ScTi2Ru3 (P4/mmm)
functional: PBEsol
N(E) within ~0.2 eV of EF: 0.356 states/eV per atom
modulus of rigidity (Hill average): 96.40 GPa
Hill-averaged Young's modulus: 249.7 GPa
stiffness matrix element C11: 392.1 GPa
stiffness matrix element C12: 114.5 GPa
stiffness matrix element C13: 113.0 GPa

tetragonal HfZn8(100) surface (I4/mmm, tetragonal), 8.3 Å thick
functional: vdW-DF-C09
N(E) within ~0.2 eV of EF: 0.421 states/eV per atom

rhombohedral Ir4SbAs3S4 (R3, rhombohedral)
functional: PBEsol
me*: 0.54 m_0

tetragonal ZrNi2Al5(100) surface (I4/mmm, tetragonal), 10.0 Å thick
functional: PET-MAD-S 1.6 (machine-learned potential)
surface energy: 1.9 J m⁻²

trigonal Cd2HgSSe2 (P3m1, trigonal), point defect As(Se) (next to 1 Cd and 3 Hg), sublattice concentration 1/8
functional: HSE06
remark: doubtful
calculated largest eigenvalue gap in the neighborhood of the Fermi level: 0.614 eV
total spin magnetic moment of the cell: 0.000 μB
largest local spin magnetic moment μ_spin: 0.000 μB

WAlO4 (Cmmm), Ag substituting for W, 1 in 4
functional: GAM
remark: doubtful: a missing or small moment may come from starting with too little spin, or none
substitution energy E_sub: 3.4 eV

trigonal Cd6STe5 (P3m1, trigonal), point defect Ag(Cd) (site 4 of 6), sublattice concentration 1/18
functional: BEEF-vdW
remark: doubtful: it includes the strain energy of another functional's geometry
substitution energy E_sub: 1.2 eV

SnS2 (C2/m)
functional: r²SCAN+D3(BJ)
cell parameter a: 6.336 angstrom
b lattice parameter: 3.660 angstrom
lattice constant c: 17.96 angstrom
theoretical density: 4.405 g/cc
mean NN distance: 2.568 angstrom
average nearest-neighbor distance around S (CN = 3): 2.569 angstrom
expt.: SnS2 (α): density = 4.5 g/cm³

HgS (Pmn21), Cd substituting for Hg (4-fold site), 1 in 12
functional: ωB97X
calculated largest eigenvalue gap in the neighborhood of the Fermi level: 5.565 eV
calculated highest occupied to lowest unoccupied eigenvalue gap: 5.565 eV
expt.: undoped HgS (cinnabar (alpha), P3121): band gap = 2.1 eV (direct)

Pt4Ag, thin (101)-oriented layer, around 10 Å thick, {531} surface in the parent cubic setting, substitutional Ni on the outermost Pt sites
functional: HSE06
magnetic moment: 0.3 Bohr magnetons per atom

zinc-blende MgSe, point defect Pt(Mg), sublattice concentration 1/27
functional: DD-r²SCANH
remark: doubtful
calculated largest eigenvalue gap in the neighborhood of the Fermi level: 1.759 eV
calculated highest occupied to lowest unoccupied eigenvalue gap: 1.759 eV
expt.: undoped MgSe (zincblende, F-43m): band gap = 4.0 eV

tetragonal Co2CuAl3(110) surface (P4/mmm, tetragonal), 6.0 Å thick
functional: PBEsol
surface energy: 2.1 J m⁻²

NaLiReI6 (P312)
functional: rVV10
remark: not the ground state
calculated band-gap energy: 0.5 eV

tetragonal V3Au2 (I4/mmm, tetragonal)
functional: HISS
calculated band-gap energy: 0.0 eV

hexagonal BaGa2O4 (P6_322, hexagonal)
functional: SevenNet-0+D3(BJ) (machine-learned potential)
E_f: -2.3 eV atom⁻¹

tetragonal Sr2Cu6As5 (I4/mmm, tetragonal)
functional: rev-vdW-DF2
N(E) within ~0.4 eV of EF: 0.313 states/eV per atom